compound	space group	case	theory	result
Ti2NbIn	Cmmm	-	TM	volume 18.0 Å^3/atom
NbCsCl6	R-3	at 8 GPa	GAM	static dielectric constant κ 8.4
RbTlHgS2	P2/c	-	PBEsol	maximum zone-centre vibrational frequency of the computational cell 351.7 cm^-1
SnZnCuBa	R3m	-	HSE03	calculated band gap E_g 0.00 eV